{"formula": "Zr6NiSi5", "sg": "No. 2", "case": "two solute atoms far from each other", "xc": "SOGGA", "remark": "doubtful: it includes the strain energy of another functional's geometry", "pair binding energy (negative = bound) [eV]": 0.126}
{"formula": "Ta9Zn2Pd25", "sg": "No. 5", "case": "two solute atoms far from each other", "xc": "HSE06 hybrid DFT", "remark": "doubtful: it includes the strain energy of another functional's geometry", "pair binding energy (negative = bound) [eV]": 0.465}